[ωB97M-V//ωB97X-D3(BJ)] gaseous SiBrI2, name: bromodiiodosilyl radical (remark: not checked against measurements): vertical ionization potential = 8.17 eV, vertical first electron affinity = 2.36 eV, adiabatic electron affinity E_ea = 3.31 eV, vertical detachment energy of the anion = 3.79 eV
[CCSD(T)//ωB97X-D3(BJ)] gaseous SiMeI, name: iodo(methyl)silicon (remark: not checked against measurements): vertical ionization potential = 8.66 eV, ionization energy (adiabatic) = 8.31 eV, vertical first electron affinity = 0.98 eV, adiabatic electron affinity E_ea = 1.20 eV, vertical detachment energy of the anion = 1.29 eV
[r2SCAN-D4//ωB97X-D3(BJ)] gaseous RuCl2Br, name: bromodichlororuthenium (remark: not checked against measurements): vertical ionization potential = 9.16 eV, vertical first electron affinity = 2.74 eV, adiabatic electron affinity E_ea = 3.37 eV, vertical detachment energy of the anion = 3.79 eV
[ωB97M-V//ωB97X-D3(BJ)] gaseous IrCp(NCMe), name: (acetonitrile)(cyclopentadienyl)iridium (remark: not checked against measurements): vertical ionization potential = 5.67 eV, ionization energy (adiabatic) = 5.55 eV, adiabatic electron affinity E_ea = 0.69 eV, vertical detachment energy of the anion = 1.43 eV
[ωB97M-V//ωB97X-D3(BJ)] gaseous BCl(OH), name: chloro(hydroxo)boron (remark: not checked against measurements): vertical ionization potential = 8.56 eV, ionization energy (adiabatic) = 6.92 eV, vertical first electron affinity = 0.54 eV, adiabatic electron affinity EA_ad (anion fragments into a weakly bound complex) = 2.08 eV, vertical electron detachment energy of the weakly bound anionic fragment complex = 4.77 eV
[B2GP-PLYP-D3(BJ)//ωB97X-D3(BJ)] gaseous GeO2, name: germanium dioxide (remark: spin-contaminated): vertical ionization potential = 12.26 eV
[ωB97M-V//ωB97X-D3(BJ)] gaseous Ti(C5Me5), name: (pentamethylcyclopentadienyl)titanium (remark: not checked against measurements; a ground state's spin is unsure): vertical ionization potential = 5.12 eV, ionization energy (adiabatic) = 5.07 eV, vertical first electron affinity = 0.47 eV, adiabatic electron affinity E_ea = 0.56 eV, vertical detachment energy of the anion = 0.56 eV
[B2GP-PLYP-D3(BJ)//ωB97X-D3(BJ)] gaseous Si(OH)2(OEt)2, name: diethoxydihydroxysilane (remark: not checked against measurements): vertical ionization potential = 10.31 eV, ionization energy (adiabatic) = 9.62 eV